Calculated properties

[derived from a search for surface states (r2SCAN)] alpha-zinc sulfate (remark: the crystal distorts in a learned potential): bulk bandgap retention at the surface with a semilocal functional = 92 %
[derived from a search for surface states (r2SCAN+rVV10)] Mg6ZnAlSbTe7 [Pma2, #28] (remark: may differ on a face or cut of like energy): bulk bandgap retention at the surface with a semilocal functional = 98 %
[derived from a search for surface states (r2SCAN)] diamond (carbon) (remark: may differ on a face or cut of like energy): bulk bandgap retention at the surface with a semilocal functional = 45 %
[derived from a search for surface states (r2SCAN+rVV10)] Ca2SbI [R-3m, #166] (remark: may differ on a face or cut of like energy): bulk bandgap retention at the surface with a semilocal functional = 100 %
[derived from a search for surface states (r2SCAN)] Mg2CdZn2S5 [C2, #5] (remark: may differ on a face or cut of like energy): bulk bandgap retention at the surface with a semilocal functional = 98 %